DFT results

## amorphous Ti0.6Nb0.4O2.2/GaN insulator-semiconductor interface
dielectric-dependent PBE0 results
remark: a learned potential made the glass
calculated Eg of the dielectric: 5.002 eV